Calculated properties

compound & symmetry & functional & result \\
\hline
Na₃Ca₄(PO₄)₃(TeO₃) & P6₃, No. 173 & DFT-r2SCAN & occupation n_2p per O atom 5.2; O 2p-band center vs. VBM (occupied states) -2.24 eV \\
Ti₂(SO₄)₃ & P1̄, No. 2 & r²SCAN+U & elastic modulus c11 60.7 GPa; elastic modulus c12 15.7 GPa; elastic modulus c13 32.3 GPa; elastic modulus c22 82.9 GPa; elastic modulus c23 38.1 GPa; elastic modulus c33 68.6 GPa \\